an isolated pair of neutral V and Cr atoms, lowest electronic state found, relative to the separate atoms; scalar-relativistic Hartree-Fock (remark: not checked against measurements); interaction energy (1.8 Å apart) 3.856 eV
isolated system of one neutral manganese atom and one neutral lead atom, lowest electronic state found, relative to the separated-atom limit; scalar-relativistic MP2 (remark: not checked against measurements; lacks spin-orbit coupling, which matters here); interaction energy (1.6 Å apart) 17.43 eV; interaction energy (1.8 Å apart) 7.487 eV; interaction energy (2 Å apart) 2.764 eV; interaction energy (2.2 Å apart) 0.547 eV; interaction energy (2.4 Å apart) -0.433 eV
an isolated pair of neutral Ne and Ru atoms, lowest electronic state found, relative to the separate atoms; scalar-relativistic PBE0 (remark: not checked against measurements); interaction energy (0.5 Å apart) 877.1 eV; interaction energy (0.6 Å apart) 476.2 eV; interaction energy (0.7 Å apart) 273.0 eV; interaction energy (0.8 Å apart) 167.0 eV; interaction energy (0.9 Å apart) 106.3 eV; interaction energy (1 Å apart) 68.76 eV
isolated system of one neutral strontium atom and one neutral lutetium atom, lowest electronic state found, relative to the separated-atom limit; scalar-relativistic PBE0 (remark: not checked against measurements); interaction energy (2.4 Å apart) 1.588 eV; interaction energy (2.6 Å apart) 0.699 eV; interaction energy (2.8 Å apart) 0.159 eV; interaction energy (3 Å apart) -0.113 eV
isolated system of one neutral nitrogen atom and one neutral titanium atom, lowest electronic state found, relative to the separated-atom limit; scalar-relativistic MP2 (remark: not checked against measurements); interaction energy (0.8 Å apart) 61.52 eV; interaction energy (0.9 Å apart) 31.95 eV; interaction energy (1 Å apart) 15.55 eV; interaction energy (1.1 Å apart) 6.098 eV; interaction energy (1.2 Å apart) 0.425 eV; interaction energy (1.3 Å apart) -3.022 eV
isolated system of one neutral magnesium atom and one neutral arsenic atom, lowest electronic state found, relative to the separated-atom limit; scalar-relativistic ωB97M-V (remark: not checked against measurements); interaction energy (0.2 Å apart) 7592.2 eV; interaction energy (0.25 Å apart) 4783.5 eV; interaction energy (0.3 Å apart) 3132.7 eV; interaction energy (0.35 Å apart) 2123.4 eV; interaction energy (0.4 Å apart) 1485.5 eV; interaction energy (0.45 Å apart) 1073.7 eV
an isolated pair of neutral O and Cr atoms, lowest electronic state found, relative to the separate atoms; scalar-relativistic CCSD(T) (remark: not checked against measurements); interaction energy (0.125 Å apart) 9512.5 eV; interaction energy (0.15 Å apart) 6931.6 eV; interaction energy (0.2 Å apart) 3974.5 eV; interaction energy (0.25 Å apart) 2458.8 eV; interaction energy (0.3 Å apart) 1624.0 eV; interaction energy (0.35 Å apart) 1132.4 eV
isolated system of one neutral boron atom and one neutral bismuth atom, lowest electronic state found, relative to the separated-atom limit; scalar-relativistic Hartree-Fock (remark: not checked against measurements; lacks spin-orbit coupling, which matters here); interaction energy (0.8 Å apart) 149.6 eV; interaction energy (0.9 Å apart) 94.79 eV; interaction energy (1 Å apart) 61.68 eV; interaction energy (1.1 Å apart) 40.82 eV; interaction energy (1.2 Å apart) 27.19 eV; interaction energy (1.3 Å apart) 18.05 eV
isolated system of one neutral manganese atom and one neutral cobalt atom, lowest electronic state found, relative to the separated-atom limit; scalar-relativistic ωB97M-V (remark: not checked against measurements); interaction energy (2 Å apart) 0.752 eV
isolated system of one neutral tin atom and one neutral antimony atom, lowest electronic state found, relative to the separated-atom limit; scalar-relativistic Hartree-Fock (remark: not checked against measurements); interaction energy (0.8 Å apart) 740.0 eV; interaction energy (0.9 Å apart) 476.4 eV; interaction energy (1 Å apart) 303.1 eV; interaction energy (1.1 Å apart) 193.3 eV; interaction energy (1.2 Å apart) 124.7 eV; interaction energy (1.3 Å apart) 81.77 eV
isolated system of one neutral sodium atom and one neutral hafnium atom, lowest electronic state found, relative to the separated-atom limit; scalar-relativistic PBE0 (remark: not checked against measurements; lacks spin-orbit coupling, which matters here); interaction energy (0.9 Å apart) 138.8 eV; interaction energy (1 Å apart) 91.88 eV; interaction energy (1.1 Å apart) 61.81 eV; interaction energy (1.2 Å apart) 41.79 eV; interaction energy (1.3 Å apart) 28.30 eV; interaction energy (1.4 Å apart) 19.31 eV
isolated system of one neutral boron atom and one neutral rubidium atom, lowest electronic state found, relative to the separated-atom limit; scalar-relativistic CCSD(T) (remark: not checked against measurements); interaction energy (0.9 Å apart) 70.66 eV; interaction energy (1 Å apart) 46.02 eV; interaction energy (1.1 Å apart) 30.16 eV; interaction energy (1.2 Å apart) 20.06 eV; interaction energy (1.3 Å apart) 13.63 eV; interaction energy (1.4 Å apart) 9.486 eV